With r2SCAN, we obtain for a Pd_Pt center in MgScPtCu in F-43m, No. 216 (1 in every 8 substituted) a ΔE_sub of 0.8 eV. Calculations on In5AlAs3Sb3 in P3m1, No. 156 with r2SCAN yield an a-axis length of 4.438 Å and a unit-cell parameter c of 21.72 Å.